With WC, we obtain for Hf3TaTi4Si8 [Pm] a density of states within about 0.4 eV of the Fermi level of 0.388 states/eV per atom.

Calculations on the Cl$_\text{Se}$ defect (site 2 of 4) in orthorhombic Nb$_2$WMoSe$_8$ [Pmm2] (1 in 16) with rev-vdW-DF2 yield a density of states within about 0.4 eV of the Fermi level of 0.341 states/eV per atom.

Calculations on a neutral Ge vacancy in Si4GeSn3 [P2] (32-atom cell) with AM05 yield a density of states within about 0.4 eV of the Fermi level of 0.196 states/eV per atom.

Calculations on the Hf$_\text{Ti}$ defect (10-fold site) in monoclinic ZrTiGe$_2$Si$_2$ [P2] (16.7% Hf) with PBE yield a density of states within about 0.4 eV of the Fermi level of 0.367 states/eV per atom.

With PBEsol, we obtain for the neutral V$_\text{K}$ defect in tetragonal KFeF$_3$ [I4/mcm] (30-atom cell) a density of states within about 0.4 eV of the Fermi level of 0.643 states/eV per atom, a spin polarisation near the Fermi level of -99.99 %, a net spin moment of the cell of 25 μB and a largest spin moment on one atom of 3.489 μB.

With WC, we obtain for tetragonal HgPbS$_2$ [P4/mmm] a density of states within about 0.4 eV of the Fermi level of 0.217 states/eV per atom.

With r2SCAN+rVV10, we obtain for Mn3Co2Ni7 [P2/m] a density of states within about 0.4 eV of the Fermi level of 0.627 states/eV per atom, a spin polarisation near the Fermi level of -40.46 % and a largest spin moment on one atom of 3.543 μB.

Calculations on the neutral Ge$_\text{Si}$ defect (next to 3 Si and 1 Sn) in trigonal Si$_3$GeSn$_2$ [P3m1] (24-atom cell) with r2SCAN (remark: doubtful) yield a density of states within about 0.4 eV of the Fermi level of 0.197 states/eV per atom.

With LDA, we obtain for trigonal Ta$_3$NbN$_4$Br$_4$ [P3m1] a density of states within about 0.4 eV of the Fermi level of 0.402 states/eV per atom and an energy of mixing from NbNBr and TaNBr in the P3m1 structure of 20.77 meV/atom.

With LDA, we obtain for orthorhombic WMoSi$_4$ [Cmme] a density of states within about 0.4 eV of the Fermi level of 0.126 states/eV per atom.

Calculations on the N$_\text{O}$ defect (next to 1 Nb and 2 W) in orthorhombic WNbO$_4$ [Cmmm] (6.25% N) with PBEsol (remark: doubtful: the cells may differ in a second way, such as a distortion that only some of them made, so their differences needn't come from the stated change) yield a density of states within about 0.4 eV of the Fermi level of 0.397 states/eV per atom.

With PBEsol, we obtain for the neutral V$_\text{Ti}$ defect (site 6 of 8) in monoclinic Ti$_2$SiGe [Pm] (32-atom cell) a density of states within about 0.4 eV of the Fermi level of 0.616 states/eV per atom.

Calculations on the neutral C$_\text{i}$ defect in cubic BaPtP [P2$_1$3] (24-atom cell) with PBE yield a density of states within about 0.4 eV of the Fermi level of 0.399 states/eV per atom.

With BLYP, we obtain for the neutral V$_\text{Au}$ defect in orthorhombic AuCu$_2$Sn [Amm2] (32-atom cell) a density of states within about 0.4 eV of the Fermi level of 0.309 states/eV per atom.

Calculations on TaAl5 [P6322] with LDA yield a density of states within about 0.4 eV of the Fermi level of 0.476 states/eV per atom.

Calculations on the Pt$_\text{Rh}$ defect in cubic Laves phase CaRh$_2$ (1 in 16) with PBE yield a density of states within about 0.4 eV of the Fermi level of 0.985 states/eV per atom.